Crystal  Space group  Theory  Result
tetragonal Ga₅Pd₂MgCa₂  P4/mbm, no. 127  r2SCAN  bulk resistivity times mean free path along the axis where the product is largest 22.2 ×10⁻¹⁶ Ω m²
monoclinic AlRuSc₄  C2/c, no. 15  r2SCAN  bulk resistivity times mean free path along the axis where the product is largest 26.4 ×10⁻¹⁶ Ω m²
rhombohedral Hf₂SbAs  R3m, no. 160  r2SCAN  bulk resistivity times mean free path along the axis where the product is largest 391 ×10⁻¹⁶ Ω m²
tetragonal IrCo₃La₂Si₄  P4̄m2, no. 115  r2SCAN  bulk resistivity times mean free path along the axis where the product is largest 25.4 ×10⁻¹⁶ Ω m²
orthorhombic PtNiCo₄  Pmmm, no. 47  r2SCAN  bulk resistivity times mean free path along the axis where the product is largest 9.17 ×10⁻¹⁶ Ω m²; charge-current spin polarization Pj 49 %
orthorhombic AlFe₂Y  Pmma, no. 51  r2SCAN  bulk resistivity times mean free path along the axis where the product is largest 27.5 ×10⁻¹⁶ Ω m²; charge-current spin polarization Pj 61 %
rhombohedral YLaS₂  R3m, no. 160  r2SCAN  bulk resistivity times mean free path along the axis where the product is largest 68.6 ×10⁻¹⁶ Ω m²
Ba2ScPt4Ga3  P-4m2  r2SCAN  bulk resistivity times mean free path along the axis where the product is largest 49.5 ×10⁻¹⁶ Ω m²
tetragonal Ru₃Ta₂Ge  P4/mmm, no. 123  r2SCAN  bulk resistivity times mean free path along the axis where the product is largest 33.2 ×10⁻¹⁶ Ω m²
Ba2RhCuSb2  P-6m2  r2SCAN+rVV10  bulk resistivity times mean free path along the axis where the product is largest 764 ×10⁻¹⁶ Ω m²
tetragonal NiMoTi₂  P4/mmm, no. 123  r2SCAN  bulk resistivity times mean free path along the axis where the product is largest 15.5 ×10⁻¹⁶ Ω m²
orthorhombic V₆SiC₄  Cmcm, no. 63  r2SCAN  bulk resistivity times mean free path along the axis where the product is largest 26.1 ×10⁻¹⁶ Ω m²
Mo2CrGa  Ama2  r2SCAN  bulk resistivity times mean free path along the axis where the product is largest 16.1 ×10⁻¹⁶ Ω m²
tetragonal RuZrSc₄  P4/mmm, no. 123  r2SCAN  bulk resistivity times mean free path along the axis where the product is largest 27.7 ×10⁻¹⁶ Ω m²
Y2IrIn  P4/mmm  r2SCAN  bulk resistivity times mean free path along the axis where the product is largest 24.9 ×10⁻¹⁶ Ω m²
tetragonal Ga₂ZnPt₄Fe  P4/mmm, no. 123  r2SCAN  bulk resistivity times mean free path along the axis where the product is largest 36.7 ×10⁻¹⁶ Ω m²
trigonal ZnRhNi  P3̄m1, no. 164  r2SCAN  bulk resistivity times mean free path along the axis where the product is largest 18.1 ×10⁻¹⁶ Ω m²; charge-current spin polarization Pj 72 %
monoclinic Pt₄Ce₂Si₂P  Cm, no. 8  r2SCAN  bulk resistivity times mean free path along the axis where the product is largest 146 ×10⁻¹⁶ Ω m²; charge-current spin polarization Pj 7 %
monoclinic Bi₂La₄AsN₂  C2/m, no. 12  r2SCAN+rVV10  bulk resistivity times mean free path along the axis where the product is largest 265 ×10⁻¹⁶ Ω m²
orthorhombic Sc₅Sb₄Te  Immm, no. 71  r2SCAN+rVV10  bulk resistivity times mean free path along the axis where the product is largest 38.2 ×10⁻¹⁶ Ω m²
tetragonal Pt₂Mg₂Y  I4/mmm, no. 139  r2SCAN  bulk resistivity times mean free path along the axis where the product is largest 13.5 ×10⁻¹⁶ Ω m²
tetragonal Cu₂CoSc₂  I4/mmm, no. 139  r2SCAN  bulk resistivity times mean free path along the axis where the product is largest 24.8 ×10⁻¹⁶ Ω m²; charge-current spin polarization Pj 26 %
orthorhombic Ga₂CuNiSr₂  Ibam, no. 72  r2SCAN  bulk resistivity times mean free path along the axis where the product is largest 36.3 ×10⁻¹⁶ Ω m²
Fe2PdP  Cmcm  r2SCAN  bulk resistivity times mean free path along the axis where the product is largest 45.0 ×10⁻¹⁶ Ω m²